{"compound": "monoclinic N8 Ti7 Zr1", "space_group": "C2/m", "system": "under biaxial strain of +1% in the (001) plane, other dimensions fixed", "method": "GFN1-xTB (tight binding)", "energy difference ΔE with respect to the unstrained lattice [meV atom⁻¹]": 3.885, "average in-plane normal stress (+ tensile, − compressive) [GPa]": 5.081}
{"compound": "rhombohedral Mg1 O2 Zn1", "space_group": "R-3m", "system": "under biaxial strain of -1.6% in the (0001) plane", "method": "PBE", "calculated bandgap [eV]": 2.49, "expt.": "Mg0.5Zn0.5O (alloy): band gap = 4.5 eV (film, metastable solid solution)"}
{"compound": "tetragonal Cd3 Cu3 P4", "space_group": "P-42m", "method": "LDA", "mean density of states in a window of roughly ±0.2 eV centred on EF [states/eV per atom]": 0.461}
{"compound": "orthorhombic dibarium germanate", "space_group": "Pnma", "method": "vdW-DF-cx", "remark": "doubtful: it includes the strain energy of another functional's geometry", "ΔHf [eV per atom]": -2.78}
{"compound": "trigonal Al3 B1 N6 Sc2", "space_group": "P3m1", "method": "PBE", "calculated bandgap [eV]": 2.49}
{"compound": "tetragonal Ge1 Si5", "space_group": "I-4m2", "method": "PBE0@PBE", "calculated Eg (direct) [eV]": 1.740}
{"compound": "orthorhombic Hf2 Nb1 O8 V1", "space_group": "Cmm2", "method": "PBEsol", "largest local spin magnetic moment μ_spin [μ_B]": 1.675}
{"compound": "monoclinic In1 Nb1 S2 Se2", "space_group": "Pm", "system": "under uniaxial strain of +1.5% in the [001] direction, other dimensions fixed", "method": "PBE+D3(BJ)", "calculated bandgap [eV]": 0.00}
{"compound": "monoclinic Li2 Nb1 O6 Ta1", "space_group": "C2", "system": "under uniaxial strain of +1.5% in the [010] direction, other dimensions fixed", "method": "PBE", "directionally averaged hole effective mass (harmonic mean) [mₑ]": 1.583, "energy difference ΔE with respect to the unstrained lattice [meV atom⁻¹]": 1.471, "uniaxial stress (tension positive) [GPa]": 2.950}
{"compound": "rhombohedral metallic silver", "space_group": "R-3m", "method": "PBEsol", "mean density of states in a window of roughly ±0.2 eV centred on EF [states/eV per atom]": 0.277, "Fermi velocity averaged over the Fermi surface [10⁵ m/s]": 13.01}
{"compound": "Al2PAs", "space_group": "R3m", "system": "+1.2% biaxial strain in the (0001) plane", "method": "HSE06@PBE", "calculated Eg (direct) [eV]": 2.834}
{"compound": "rhombohedral Fe3 Pt1 S2 Si1", "space_group": "R-3m", "method": "PBEsol", "calculated bandgap [eV]": 0.00}